{"compound": "Na(110) on TaN(001) (rock salt structure)", "method": "r²SCAN+rVV10", "equilibrium wetting angle θ_eq [deg]": 0, "interlayer distance at the interface [Å]": 2.36}
{"compound": "Cr(110) on CaTiO3(100) (orthorhombic perovskite structure)", "method": "r²SCAN+rVV10", "remark": "this method failed a lab check: a work of adhesion's change between two substrates", "equilibrium wetting angle θ_eq [deg]": 111}